First-principles data

tetragonal rutile SnO2, pair made of a gallium substitutional on tin and an aluminum substitutional on tin, charge -1, spin 1/2, about Cs symmetry, nucleus: Sn with 6 O at 2.04 to 2.19 Å, 2.19 Å from the atom with the most spin
functional: DFT-HSE06
remark: the isotropic part lacks core polarization
isotropic component of the tin-119 hyperfine tensor: 145 MHz
A_dip(¹¹⁹Sn) (A∥ = A_iso + 2A_dip): 7.84 MHz